Calculated properties

According to r2SCAN meta-GGA, CsCl-type IrAl(110) capped with a thin melt-quenched Si3N4 layer (layer of 47 atoms per nm², mean of 2 samples, 101 Å² surface cell) (remark: a learned potential made the layer) has an average Al-N bonding distance, added atoms to substrate atoms of 1.96 angstrom, an average Al-Si bonding distance, added atoms to substrate atoms of 2.70 angstrom, an average Ir-N bonding distance, added atoms to substrate atoms of 2.26 angstrom and an average Ir-Si bonding distance, added atoms to substrate atoms of 2.48 angstrom.

According to r2SCAN meta-GGA, Al-terminated L12 Al3Sc(100) under a thin melt-quenched TiN layer (layer of 43 atoms per nm², mean of 2 samples, 134 Å² surface cell) (remark: a learned potential made the layer) has an average Al-N bonding distance, added atoms to substrate atoms of 1.97 angstrom, an average Al-Ti bonding distance, added atoms to substrate atoms of 2.88 angstrom and an average Sc-N bonding distance, added atoms to substrate atoms of 2.21 angstrom.

At the r2SCAN meta-GGA level, fcc Al(111) capped with a thin melt-quenched Si3N4 layer (layer of 51 atoms per nm², mean of 2 samples, 111 Å² surface cell) (remark: a learned potential made the layer) shows an average Al-N bonding distance, added atoms to substrate atoms of 1.95 angstrom and an average Al-Si bonding distance, added atoms to substrate atoms of 2.67 angstrom.

At the r2SCAN meta-GGA level, CsCl-structured IrAl(110) with 1 N adatom/cell (101 Å² surface cell) shows an average Al-N bonding distance, added atoms to substrate atoms of 1.84 angstrom and an average Ir-N bonding distance, added atoms to substrate atoms of 2.22 angstrom.